DFT results

## diffusion of the pair of substitutional C and a vacancy on N sites along the (11-21) twin boundary in WC-type TaN
PBEsol results
remark: not checked against measurements
segregation energy of the defect from the TaN lattice interior (negative = trapped at the boundary): -1.46 eV